DFT results

hexagonal NbSeCl (No. 186) | r2SCAN+D4 | V/N 21.2 Å^3/atom
orthorhombic Ge3SiO8 (No. 65) | a calculation of effective masses (r2SCAN on HSE06's structure, without spin-orbit coupling) | average effective mass of holes 1.39 m0 | electron DOS mass 0.32 m0 | electron effective mass in the lightest direction 0.28 m0 | maximum directional electron effective mass 0.36 m0 | energy separation to the next conduction band at the CBM 3.02 eV | valence-band DOS effective mass 1.37 m0
tetragonal BaY2PdO5 (No. 127) | Boltzmann equation in r2SCAN | orientation-averaged phonon thermal conductivity at 300 K from r²SCAN Boltzmann transport calculations 3.21 W/(m·K)
Be(BF4)F (P21) | r2SCAN+rVV10 (remark: without LO-TO splitting) | ω_max(Γ) 1331 cm-1
tetragonal CaNiZnSi2 (No. 119) | r2SCAN | r2SCAN square-wire resistivity ρ (w = 8 nm, T = 300 K) 25.7 micro-ohm cm
trigonal Ag4PbSI4 (No. 156) | HSE06 | theoretical minimum vertical gap between the valence and conduction bands 2.05 eV
tetragonal RaTeI (No. 100) | r2SCAN | net magnetic moment μ 0.00 μB/atom
BaC2O2N2 (R-3) | r2SCAN+rVV10 | net magnetic moment μ 0.00 μB/atom
orthorhombic V2CoB (No. 63) | PBEsol | net magnetic moment μ 0.35 μB/atom
tetragonal Lu2PS (No. 123) | r2SCAN | formation enthalpy -2.01 eV per atom
monoclinic KLiGeS2 (No. 11) | r2SCAN | theoretical minimum vertical gap between the valence and conduction bands 0.77 eV
tetragonal HgCl4 (No. 87) | r2SCAN+rVV10 | volumetric mass density 4.42 g/cm³ | energy relative to competing phases 291 meV/atom | cohesive energy 1.50 eV per atom